Relaxed structures from a DFT study of P on Sb's site at the Ga core of the 30° Shockley partial in GaSb (F-43m)

They can include metastable forms and reference structures, such as a clean host or a free molecule. Learned potentials proposed many of the starting structures, and made any amorphous part.

The defect in the dipole's cell (Ga288PSb287, charge +2), relaxed in r2SCAN:
576
Lattice="23.1983 -21.2788 1.0439 21.9976 21.2788 -0.9209 0 0 17.3492" pbc="T T T"
Sb 13.515 10.182 -0.39
Ga 31.095 11.018 -0.291
Ga 16.04 11.055 -0.253
Sb 18.607 6.638 -0.201
Sb 26.165 6.624 -0.155
Ga 21.118 7.51 -0.168
Ga 28.673 7.5 -0.201
Sb 28.599 10.15 -0.225
Sb 21.087 10.168 -0.183
Ga 23.594 11.044 -0.179
Sb 16.067 13.722 -0.221
Ga 18.59 14.596 -0.153
Ga 26.094 14.584 -0.173
Sb 23.714 3.087 -0.078
Ga 18.672 3.983 -0.127
Ga 26.21 3.97 -0.103
Sb 23.593 13.703 -0.142
Sb 26.121 17.242 -0.092
Sb 18.657 17.257 -0.059
Ga 21.178 18.153 -0.037
Sb 14.018 -0.485 0.15
Ga 16.461 0.448 0.059
Ga 23.834 0.432 0.054
Ga 14.037 -3.149 0.305
Ga 29.069 -3.095 0.266
Sb 31.693 -7.5 0.434
Sb 34.224 -3.874 0.434
Ga 11.612 -6.834 0.501
Ga 34.21 -6.561 0.535
Sb 11.627 -4.219 0.506
Sb 9.09 -7.617 0.649
Ga 6.61 -3.135 0.764
Ga 36.763 -3.02 0.93
Sb 6.652 -0.456 0.928
Ga 4.216 0.481 1.043
Sb 44.595 -0.457 1.18
Ga 42.117 0.447 1.252
Sb 4.567 3.122 1.302
Sb 36.918 -0.368 1.417
Ga 7.122 3.991 1.37
Sb 7.179 6.652 1.477
Ga 37.312 4.065 1.621
Sb 37.297 6.697 1.703
Ga 9.717 7.502 1.691
Sb 12.359 3.045 1.829
Ga 12.256 11.099 1.752
Sb 34.815 3.281 1.859
Ga 14.866 3.976 1.948
Sb 14.811 6.636 1.86
Sb 32.365 10.15 1.861
Sb 17.309 10.178 1.929
Ga 27.344 11.033 1.949
Sb 10.367 -0.677 2.001
Ga 29.954 3.979 2.012
Sb 22.378 6.626 2.01
Sb 29.943 6.632 1.97
Ga 17.329 7.517 1.952
Ga 24.882 7.502 2
Ga 32.466 7.493 1.981
Sb 24.844 10.157 1.987
Ga 19.825 11.052 1.982
Sb 19.839 13.714 2.021
Sb 27.333 13.686 1.977
Ga 22.349 14.595 2.036
Sb 32.526 -0.425 2.13
Sb 19.942 3.092 2.066
Sb 27.47 3.089 2.068
Ga 22.445 3.97 2.077
Sb 22.402 17.255 2.128
Ga 24.908 18.151 2.102
Sb 25.137 -0.452 2.213
Ga 20.097 0.441 2.243
Ga 27.631 0.436 2.171
Ga 22.763 -17.265 2.345
Sb 17.609 -0.451 2.289
Ga 12.735 0.438 2.262
Sb 20.261 -18.166 2.384
Sb 22.829 -14.609 2.434
Ga 25.342 -13.724 2.441
Ga 22.832 -6.642 2.444
Sb 22.773 -3.986 2.372
Ga 17.755 -3.106 2.397
Ga 25.277 -3.106 2.377
Ga 17.806 -13.71 2.52
Sb 17.848 -11.062 2.527
Sb 25.371 -11.064 2.475
Ga 20.348 -10.18 2.478
Ga 27.887 -10.184 2.521
Sb 20.329 -7.525 2.46
Sb 27.881 -7.523 2.495
Ga 15.315 -6.668 2.539
Sb 15.273 -4.012 2.483
Sb 30.357 -3.973 2.478
Ga 32.866 -3.044 2.532
Ga 30.396 -6.634 2.577
Ga 10.338 -3.265 2.611
Sb 32.941 -11.096 2.684
Ga 12.85 -10.223 2.667
Sb 12.836 -7.582 2.695
Sb 35.476 -7.499 2.738
Ga 34.794 0.756 2.669
Ga 7.829 -6.722 2.819
Sb 7.843 -4.077 2.879
Ga 38.005 -6.646 2.978
Ga 8.111 0.452 2.99
Sb 38.059 -3.979 3.072
Ga 40.607 -3.125 3.159
Sb 3.05 -0.459 3.215
Ga 0.577 0.456 3.285
Sb 40.88 -0.469 3.404
Ga 38.411 0.403 3.515
Sb 8.431 3.069 3.525
Sb 38.534 3.092 3.737
Ga 10.998 3.885 3.921
Sb 10.994 6.576 3.892
Ga 35.904 7.491 3.867
Sb 13.515 10.181 3.948
Ga 33.636 4.372 3.989
P 33.598 6.758 3.973
Ga 13.514 7.501 4.003
Ga 31.102 11.053 4.02
Sb 18.6 6.632 4.138
Ga 28.639 7.507 4.112
Sb 28.606 10.161 4.103
Ga 16.036 11.063 4.085
Sb 16.056 13.732 4.118
Sb 16.15 3.091 4.16
Sb 31.252 3.147 4.158
Ga 18.665 3.974 4.214
Ga 26.206 3.967 4.23
Sb 26.144 6.623 4.167
Ga 21.113 7.508 4.171
Sb 21.086 10.167 4.153
Ga 23.593 11.047 4.158
Sb 23.603 13.708 4.193
Ga 18.58 14.597 4.191
Ga 26.108 14.592 4.162
Sb 26.158 17.253 4.241
Ga 31.308 0.45 4.31
Sb 23.713 3.085 4.255
Sb 18.638 17.258 4.291
Ga 21.156 18.152 4.308
Sb 21.392 -0.454 4.397
Sb 28.833 -0.429 4.393
Ga 16.293 0.445 4.428
Ga 23.879 0.432 4.373
Sb 23.998 -18.159 4.51
Ga 26.52 -17.259 4.521
Ga 21.506 -3.111 4.531
Sb 13.792 -0.477 4.543
Ga 19.016 -17.271 4.568
Sb 26.594 -14.602 4.615
Ga 21.577 -13.722 4.609
Sb 21.602 -11.064 4.643
Ga 24.109 -10.18 4.64
Sb 24.095 -7.521 4.621
Ga 19.064 -6.663 4.629
Ga 26.608 -6.641 4.648
Sb 19.013 -4.004 4.563
Sb 26.556 -3.982 4.568
Ga 14.011 -3.127 4.645
Ga 29.065 -3.081 4.609
Sb 19.076 -14.613 4.65
Ga 29.119 -13.722 4.679
Sb 29.158 -11.058 4.703
Ga 16.577 -10.224 4.705
Sb 16.568 -7.563 4.692
Sb 14.08 -11.138 4.8
Ga 31.684 -10.176 4.826
Sb 31.699 -7.498 4.769
Ga 11.549 -6.653 4.847
Sb 34.246 -3.876 4.767
Ga 34.219 -6.563 4.868
Sb 11.523 -3.983 4.858
Sb 9.074 -7.579 4.973
Ga 6.671 -3.149 5.096
Ga 36.807 -3.061 5.245
Sb 6.917 -0.48 5.206
Ga 34.881 0.755 5.174
Ga 4.419 0.453 5.333
Sb 44.508 -0.457 5.551
Ga 42.027 0.45 5.637
Sb 4.595 3.111 5.628
Sb 37.158 -0.437 5.697
Ga 7.137 3.983 5.689
Sb 7.19 6.647 5.803
Ga 37.345 4.063 5.924
Sb 37.309 6.697 5.973
Ga 9.723 7.501 6.021
Ga 32.468 7.498 5.995
Sb 34.855 3.265 6.051
Sb 32.362 10.151 6.149
Ga 12.255 11.1 6.089
Sb 12.32 3.027 6.186
Sb 14.798 6.62 6.203
Sb 29.944 6.639 6.24
Ga 14.846 3.953 6.293
Ga 29.942 3.988 6.298
Sb 22.38 6.626 6.346
Ga 17.319 7.507 6.29
Ga 24.883 7.501 6.333
Sb 17.306 10.171 6.263
Sb 24.843 10.156 6.322
Ga 19.823 11.046 6.318
Ga 27.344 11.028 6.279
Sb 27.327 13.68 6.32
Sb 32.755 -0.363 6.418
Sb 19.948 3.093 6.401
Sb 27.461 3.089 6.405
Ga 22.449 3.97 6.413
Sb 19.842 13.707 6.353
Ga 22.353 14.593 6.368
Ga 24.918 18.156 6.425
Ga 20.124 0.441 6.538
Sb 22.411 17.254 6.454
Sb 17.644 -0.455 6.559
Sb 25.101 -0.455 6.576
Ga 27.581 0.435 6.55
Sb 20.244 -18.164 6.727
Ga 22.751 -17.263 6.687
Sb 22.769 -3.988 6.714
Ga 17.757 -3.11 6.719
Ga 25.272 -3.108 6.716
Sb 22.823 -14.606 6.773
Ga 17.812 -13.704 6.809
Ga 25.336 -13.715 6.781
Sb 25.372 -11.056 6.812
Ga 20.35 -10.178 6.815
Sb 20.326 -7.524 6.802
Sb 27.892 -7.511 6.83
Ga 22.829 -6.644 6.783
Sb 15.277 -4.016 6.8
Sb 30.383 -3.949 6.808
Ga 12.569 0.422 6.762
Sb 17.85 -11.058 6.866
Ga 27.89 -10.175 6.86
Ga 15.322 -6.671 6.86
Ga 30.411 -6.617 6.909
Ga 32.897 -3.004 6.85
Sb 32.943 -11.097 7.02
Ga 12.847 -10.224 6.959
Sb 12.841 -7.586 6.957
Sb 35.471 -7.498 7.079
Ga 10.308 -3.26 7.136
Ga 7.822 -6.731 7.165
Ga 37.999 -6.645 7.327
Sb 7.819 -4.09 7.255
Sb 38.042 -3.978 7.435
Ga 40.585 -3.114 7.511
Sb 3.107 -0.451 7.476
Ga 7.939 0.479 7.495
Ga 0.63 0.458 7.562
Sb 10.291 -0.668 7.749
Sb 40.762 -0.45 7.799
Sb 8.392 3.091 7.882
Ga 38.271 0.483 7.95
Sb 38.506 3.14 8.093
Sb 10.983 6.583 8.234
Sb 33.624 6.667 8.249
Ga 36.109 7.557 8.188
Ga 10.976 3.897 8.271
Ga 33.649 4.017 8.302
Ga 13.509 7.503 8.342
Sb 13.515 10.181 8.285
Ga 31.094 11.019 8.336
Ga 28.67 7.501 8.427
Sb 28.599 10.15 8.436
Ga 16.04 11.055 8.421
Sb 16.169 3.087 8.496
Sb 31.181 3.124 8.479
Ga 18.672 3.983 8.548
Sb 18.606 6.639 8.474
Sb 26.162 6.624 8.492
Ga 21.117 7.51 8.507
Sb 21.086 10.168 8.491
Ga 23.593 11.044 8.494
Sb 16.067 13.722 8.45
Sb 23.592 13.704 8.532
Ga 18.59 14.595 8.522
Ga 26.093 14.584 8.5
Ga 31.407 0.482 8.557
Sb 23.713 3.087 8.595
Ga 26.209 3.971 8.567
Sb 26.121 17.242 8.582
Sb 18.658 17.256 8.615
Ga 21.178 18.154 8.638
Sb 21.343 -0.448 8.747
Sb 28.915 -0.444 8.69
Ga 16.461 0.448 8.733
Ga 23.834 0.432 8.726
Sb 24.008 -18.159 8.837
Ga 26.529 -17.262 8.845
Sb 14.018 -0.485 8.823
Ga 19.01 -17.267 8.912
Sb 26.599 -14.605 8.942
Ga 21.559 -13.725 8.942
Sb 19.005 -3.987 8.902
Sb 26.558 -3.984 8.902
Ga 21.5 -3.103 8.869
Ga 29.07 -3.095 8.94
Sb 19.049 -14.609 8.974
Ga 29.126 -13.733 9.01
Sb 21.6 -11.066 8.979
Sb 29.158 -11.065 9.038
Ga 16.59 -10.188 9.044
Ga 24.108 -10.182 8.978
Sb 16.568 -7.534 9.033
Sb 24.098 -7.523 8.957
Ga 19.064 -6.644 8.969
Ga 26.61 -6.643 8.983
Ga 14.038 -3.149 8.978
Sb 14.095 -11.071 9.13
Sb 31.693 -7.501 9.108
Sb 34.228 -3.876 9.107
Ga 31.682 -10.179 9.161
Ga 11.613 -6.833 9.173
Ga 34.21 -6.563 9.208
Sb 11.628 -4.218 9.179
Sb 9.09 -7.616 9.294
Ga 6.61 -3.134 9.441
Ga 36.772 -3.039 9.603
Sb 6.651 -0.456 9.605
Ga 4.215 0.481 9.718
Sb 44.594 -0.457 9.854
Ga 42.117 0.448 9.924
Sb 4.565 3.122 9.977
Ga 7.121 3.99 10.045
Sb 36.936 -0.395 10.091
Sb 7.177 6.652 10.153
Ga 37.316 4.055 10.301
Sb 37.353 6.692 10.343
Ga 9.715 7.501 10.366
Ga 32.368 7.56 10.448
Ga 12.254 11.097 10.426
Sb 12.359 3.044 10.504
Sb 34.833 3.214 10.503
Sb 14.812 6.636 10.536
Sb 32.348 10.196 10.498
Ga 14.866 3.976 10.623
Sb 29.896 6.631 10.607
Ga 17.331 7.517 10.629
Sb 17.31 10.179 10.605
Ga 27.347 11.031 10.616
Sb 27.336 13.683 10.648
Sb 10.366 -0.678 10.677
Sb 19.944 3.094 10.74
Sb 27.468 3.088 10.74
Ga 29.956 3.975 10.677
Sb 22.388 6.627 10.68
Ga 24.897 7.501 10.665
Sb 24.847 10.156 10.658
Ga 19.826 11.052 10.657
Sb 19.839 13.713 10.696
Ga 22.35 14.594 10.712
Sb 32.521 -0.439 10.805
Ga 27.627 0.433 10.844
Ga 22.448 3.971 10.751
Sb 22.402 17.254 10.803
Ga 24.909 18.15 10.778
Sb 25.133 -0.453 10.886
Ga 12.735 0.436 10.936
Ga 20.099 0.443 10.916
Ga 22.761 -17.265 11.019
Sb 22.773 -3.985 11.046
Sb 17.61 -0.449 10.963
Sb 20.259 -18.165 11.057
Sb 22.821 -14.608 11.102
Ga 25.336 -13.725 11.113
Sb 25.368 -11.066 11.149
Sb 20.332 -7.522 11.133
Ga 22.834 -6.642 11.117
Ga 17.756 -3.104 11.071
Ga 25.277 -3.107 11.05
Ga 17.845 -13.71 11.172
Sb 17.854 -11.059 11.2
Ga 20.352 -10.177 11.151
Ga 27.884 -10.187 11.194
Sb 27.878 -7.527 11.168
Ga 15.317 -6.663 11.212
Sb 15.274 -4.008 11.157
Sb 30.354 -3.98 11.152
Ga 32.863 -3.055 11.205
Ga 12.856 -10.225 11.334
Ga 30.394 -6.64 11.251
Ga 10.339 -3.267 11.285
Ga 34.809 0.703 11.342
Sb 32.94 -11.097 11.359
Sb 12.838 -7.583 11.366
Sb 35.475 -7.501 11.412
Ga 7.837 -6.737 11.484
Sb 7.846 -4.088 11.549
Ga 38.007 -6.655 11.653
Sb 38.064 -3.992 11.747
Ga 8.111 0.451 11.666
Ga 40.61 -3.128 11.834
Sb 3.049 -0.459 11.89
Ga 0.576 0.457 11.96
Sb 40.888 -0.472 12.079
Ga 38.418 0.392 12.191
Sb 8.43 3.067 12.2
Sb 38.538 3.083 12.415
Ga 36.11 7.556 12.529
Ga 10.998 3.884 12.596
Sb 10.993 6.575 12.567
Sb 13.515 10.181 12.623
Ga 33.631 4.166 12.665
Sb 33.59 6.773 12.654
Ga 13.514 7.501 12.678
Ga 31.099 11.046 12.695
Sb 16.152 3.092 12.835
Sb 31.212 3.087 12.833
Sb 18.608 6.633 12.813
Sb 26.15 6.624 12.841
Ga 21.125 7.507 12.846
Ga 28.645 7.514 12.784
Sb 21.09 10.167 12.828
Sb 28.602 10.165 12.778
Ga 23.599 11.044 12.833
Ga 16.037 11.061 12.762
Sb 16.056 13.73 12.796
Ga 26.113 14.588 12.837
Sb 23.717 3.088 12.93
Ga 18.667 3.975 12.889
Ga 26.211 3.968 12.904
Sb 23.607 13.705 12.868
Ga 18.58 14.596 12.867
Sb 26.16 17.25 12.915
Ga 23.882 0.435 13.048
Ga 31.281 0.406 12.985
Sb 18.638 17.257 12.968
Ga 21.156 18.152 12.983
Sb 28.809 -0.457 13.067
Sb 21.395 -0.449 13.071
Ga 16.294 0.445 13.103
Sb 23.996 -18.158 13.185
Ga 19.018 -17.272 13.244
Ga 26.518 -17.26 13.196
Sb 19.02 -3.991 13.237
Sb 26.546 -3.994 13.243
Ga 21.513 -3.103 13.205
Sb 13.793 -0.477 13.217
Sb 19.081 -14.614 13.326
Sb 26.587 -14.603 13.289
Ga 21.58 -13.725 13.285
Sb 21.6 -11.066 13.318
Ga 24.107 -10.184 13.314
Sb 24.091 -7.526 13.296
Ga 26.602 -6.651 13.323
Ga 19.079 -6.646 13.304
Ga 14.011 -3.127 13.32
Ga 29.054 -3.102 13.284
Ga 29.114 -13.724 13.354
Sb 29.155 -11.059 13.378
Ga 16.607 -10.184 13.379
Sb 16.585 -7.534 13.366
Sb 31.697 -7.501 13.444
Sb 34.246 -3.881 13.442
Sb 14.121 -11.089 13.473
Ga 31.682 -10.179 13.5
Ga 11.552 -6.656 13.52
Ga 34.218 -6.567 13.543
Sb 11.524 -3.985 13.533
Sb 9.077 -7.584 13.647
Ga 6.677 -3.161 13.771
Ga 36.814 -3.081 13.92
Sb 6.919 -0.489 13.881
Ga 34.895 0.7 13.856
Ga 4.42 0.45 14.008
Sb 44.508 -0.458 14.227
Ga 42.028 0.45 14.315
Sb 4.595 3.109 14.302
Sb 37.18 -0.464 14.375
Ga 7.137 3.982 14.363
Sb 7.188 6.647 14.476
Ga 37.342 4.06 14.594
Sb 37.361 6.695 14.678
Ga 9.722 7.501 14.696
Sb 34.874 3.197 14.76
Ga 12.254 11.1 14.764
Sb 12.321 3.026 14.861
Sb 14.8 6.62 14.877
Ga 32.364 7.568 14.884
Sb 17.307 10.171 14.939
Sb 32.347 10.202 14.861
Ga 14.847 3.953 14.967
Ga 29.946 3.979 14.981
Sb 22.392 6.627 15.025
Sb 29.89 6.635 14.951
Ga 17.322 7.507 14.964
Ga 24.901 7.499 15.019
Sb 24.847 10.154 15
Ga 19.825 11.045 14.992
Ga 27.347 11.026 14.962
Sb 19.844 13.707 15.028
Sb 27.33 13.677 14.998
Ga 22.355 14.592 15.042
Sb 32.746 -0.381 15.088
Sb 19.95 3.094 15.076
Sb 27.461 3.087 15.081
Ga 22.452 3.971 15.089
Sb 22.412 17.253 15.128
Ga 24.919 18.154 15.1
Sb 17.645 -0.454 15.234
Ga 20.126 0.443 15.214
Ga 27.578 0.432 15.226
Sb 25.098 -0.456 15.252
Sb 20.244 -18.163 15.405
Ga 22.751 -17.263 15.363
Sb 22.769 -3.987 15.389
Ga 17.759 -3.108 15.395
Ga 25.271 -3.109 15.392
Ga 12.569 0.421 15.437
Sb 22.817 -14.606 15.454
Ga 17.851 -13.706 15.508
Ga 25.331 -13.717 15.459
Sb 17.856 -11.057 15.541
Sb 25.369 -11.058 15.488
Ga 20.353 -10.177 15.492
Ga 27.887 -10.178 15.535
Sb 20.329 -7.522 15.478
Sb 27.888 -7.516 15.506
Ga 15.323 -6.667 15.537
Ga 22.831 -6.644 15.459
Sb 15.277 -4.013 15.476
Sb 30.377 -3.958 15.483
Ga 32.891 -3.017 15.527
Ga 12.855 -10.228 15.641
Sb 12.841 -7.587 15.633
Ga 30.408 -6.624 15.585
Sb 32.942 -11.097 15.695
Sb 35.47 -7.499 15.755
Ga 10.309 -3.263 15.811
Ga 7.831 -6.747 15.851
Sb 7.823 -4.102 15.934
Ga 37.998 -6.646 16.007
Sb 38.04 -3.979 16.119
Ga 40.583 -3.115 16.187
Sb 3.107 -0.453 16.151
Ga 0.63 0.458 16.238
Ga 7.939 0.477 16.168
Sb 10.291 -0.67 16.423
Sb 40.763 -0.451 16.477
Ga 38.273 0.485 16.629
Sb 8.393 3.09 16.556
Sb 38.506 3.143 16.767
Ga 10.977 3.897 16.945
Sb 10.984 6.583 16.907
Ga 36.107 7.557 16.867
Ga 33.647 4.019 16.979
Sb 33.625 6.669 17.038
Ga 13.509 7.503 17.015
Ga 31.407 0.479 17.229
Sb 16.169 3.087 17.17
Sb 31.181 3.122 17.163
Sb 21.343 -0.448 17.423
Sb 28.915 -0.445 17.364
Sb 24.01 -18.159 17.513
Ga 26.531 -17.263 17.52
Ga 21.5 -3.103 17.545
Ga 19.01 -17.266 17.591
Sb 26.599 -14.606 17.618
Ga 21.561 -13.725 17.633
Sb 24.098 -7.523 17.633
Ga 19.063 -6.645 17.644
Sb 19.005 -3.988 17.578
Sb 26.557 -3.984 17.578
Sb 19.053 -14.609 17.681
Ga 29.126 -13.733 17.684
Sb 21.601 -11.066 17.658
Sb 29.158 -11.065 17.713
Ga 16.592 -10.188 17.717
Ga 24.109 -10.182 17.655
Sb 16.568 -7.535 17.708
Ga 26.61 -6.643 17.659
Sb 14.096 -11.07 17.814
Ga 31.682 -10.179 17.836
